Calculated properties

dried amorphous SiO2 surface with strained, exposed Si and a free OH density of 1.4 nm⁻², N atom (in H6NSi2; bonded to 2 Si, and to Si of the surface) of reacted trisilylamine (split into H6NSi2 (on Si) and SiH3 (on O)), adsorbed at a surface density of 0.69 × 10¹⁴ per cm² by PBEsol ΔSCF on r2SCAN+rVV10 geometries (remark: not checked against measurements; one small patch, and a learned potential made the glass; the surface is metastable, as it has a lower form; other products may be lower) → E_B(N 1s) − E_B(N 1s of N bonded to 3 Si in gas-phase SiH3(NSi2H6)) -0.32 eV
Si3N4(0001) (β phase, NH2: 6.0 nm⁻², NH: 6.0 nm⁻²), N atom (in F4H2NW; bonded to 2 H and W) of the adsorbed product of the step N-WF5* + NH3 → N-WF4(NH2)* + HF (earlier: WF6 binds at N-H and loses F as HF), adsorbed at a surface density of 0.67 × 10¹⁴ per cm² by HSE06 ΔSCF on r2SCAN+rVV10 geometries (remark: not checked against measurements; the product may have lower forms) → E_B(N 1s) − E_B(N 1s of N bonded to 3 H in gas-phase NH3) -3.38 eV